[PBEsol+DMFT] V2Ni3 (001) (#63), 8.2 Å film: largest long-lived d-shell local moment in the paramagnetic state = 1.218 Bohr magnetons, largest instantaneous d-shell magnetic moment = 2.314 Bohr magnetons, quasiparticle mass renormalisation = 1.809